Computed values

A (100) slab of tetragonal ordered Mg<sub>0.4</sub>Zn<sub>0.6</sub>S (space group #119) (7.7 Å film) was studied in HISS, where its electron affinity equals 3.00 eV.
Within r²SCAN, a neutral Mo vacancy in MoPd2Au2 (space group P-3m1) (35-atom cell) is found to have a density of states within about 0.4 eV of the Fermi level of 0.546 states/eV per atom.
Au3In4Sb2 (space group Immm) was studied in PBEsol, where its bulk modulus equals 76 GPa.
Within LDA, a free-standing 2D crystal of tetragonal Cu<sub>2</sub>CrSe<sub>4</sub> (space group #121) (2 layers) (remark: doubtful: the gap is so narrow that the bands may be crossed or inverted) is found to have a theoretical band gap of 0.11 eV.
Within HSE06, Al<sub>Sn</sub> in monoclinic LaPt<sub>3</sub>Sn (space group #3) (1 in 6) is found to have a density of states within about 0.4 eV of the Fermi level of 0.346 states/eV per atom.
Neutral v<sub>Co</sub> (site 1 of 2) in tetragonal RhCo<sub>3</sub>Al<sub>4</sub> (space group #123) (32-atom cell) was studied in r²SCAN, where its mean outward shift of the defect site's first shell of neighbours equals -0.032 Å and its largest shift of a host atom equals 0.034 Å.
Neutral v<sub>Sn</sub> in triclinic ordered PbSnS<sub>1.5</sub>Te<sub>0.5</sub> (space group #2) (32-atom cell, from the pure elements) was studied in LDA (remark: doubtful: it includes the strain energy of another functional's geometry), where its formation energy equals 1.12 eV.
Within r²SCAN, Ag<sub>Ni</sub> (site 1 of 2) in monoclinic Hf<sub>2</sub>ZrNi<sub>2</sub>Si<sub>3</sub> (space group #12) (1 in 12) is found to have a lattice constant a of 9.876 Å, a lattice constant b of 3.852 Å, a lattice constant c of 12.94 Å, a mean distance from the doped site to its 4 nearest neighbours of 2.464 Å and a change in volume per atom of 1.082 %.
The (110) surface of MgYAuAg (space group F-43m) (9.7 Å film) was studied in HSE12+SOC, where its work function equals 3.27 eV.
Within r²SCAN, Fe substituting for Co in TaNbRu5Co (space group P4/mmm) (1 in 4) (remark: doubtful) is found to have a net spin moment of the cell of 11.16 μB.
Within r²SCAN+D3(BJ), beta-technetium trichloride is found to have a theoretical band gap of 0.00 eV.
Within HSE06, Al<sub>Cu</sub> (site 2 of 2) in orthorhombic copper(II) tantalate (space group #71) (1 in 4) (remark: doubtful: it includes the strain energy of another functional's geometry) is found to have a substitution energy of -3.65 eV.